1. SrO2 in Immm, no. 71, (100) facet, thickness t = 6.3 Å: HSE06 E_vac − E_CBM 0.89 eV
2. triclinic CaGe2O5, Se-on-O substitution (Se_{O}) (site 3 of 5), 3.33% Se-doped: HISS (remark: doubtful: the cell isn't fully relaxed) theoretical largest Eg near the Fermi energy 4.787 eV, theoretical E_gap (HOMO-LUMO) 4.787 eV
3. KCO2H in Cmcm, no. 63, (100) facet, thickness t = 11.7 Å: HISS E_vac − E_CBM 1.73 eV
4. W7Cr6 in R-3m, no. 166, (10-11) facet, thickness t = 12.4 Å: BEEF-vdW work function Φ 4.64 eV
5. Pb2CdI6 in P-31m: rev-vdW-DF2 hole effective mass (harmonic mean over directions) 0.695 m_e, modulus of rigidity (Hill average) 6.19 GPa, E_VRH 16.05 GPa, elastic constant C11 28.26 GPa, elastic constant C12 9.41 GPa
6. Cd3Hg2ZnS6 in P3m1, Cl substituting for S (next to 4 Cd), 1 in 18: HSE06 theoretical largest Eg near the Fermi energy 0.952 eV, theoretical E_gap (HOMO-LUMO) 0.000 eV
7. TiSi2-type RuAl2, Os-on-Ru substitution (Os_{Ru}), 1/8 substitution: r2SCAN substitution energy E_sub 0.41 eV
8. Mn2ZrWO8 in Cmmm, (010) surface, 10.5 Å film: optB88-vdW (remark: not the ground state) E_vac − E_CBM 5.88 eV
9. Na2SiTeO6 in R3, no. 146, vanadium-on-Te substitution, 1/4 substitution: r2SCAN net μ_spin per cell 1 μB, largest local magnetic moment (spin contribution) 0.162 μB
10. Ba3LaTe4 in Cmmm, no. 65, K-on-Ba substitution (K_{Ba}) (site 1 of 2), 1/12 substitution: r2SCAN+D3(BJ)-ATM+SOC (remark: doubtful: it includes the strain energy of another functional's geometry) substitution energy E_sub 0.73 eV
11. L12-ordered Fe3Pt, Si-on-Fe substitution (Si_{Fe}), 1/24 substitution: HSE06 (remark: doubtful: the cell isn't fully relaxed) D(E) averaged from about 0.4 eV below to about 0.4 eV above EF 0.387 states/eV per atom, spin polarization near the Fermi level -44.73 %, net μ_spin per cell 74.28 μB, largest local magnetic moment (spin contribution) 3.418 μB
12. ThSi2-type YSi2, (110) facet, thickness t = 13.8 Å: rev-vdW-DF2 theoretical energy gap 0.00 eV [experimental value: bulk YSi2 (phase not stated): band gap 0 eV (metallic, no gap)]